Computed values

* CaC2-type BaO2: hybrid DFT (HSE06) calculated minimum direct band gap 3.904 eV
* Be2Hg2STe3 (Pmm2, #25), -2% (001) biaxial strain: evGW0@r2SCAN calculated minimum direct band gap 1.043 eV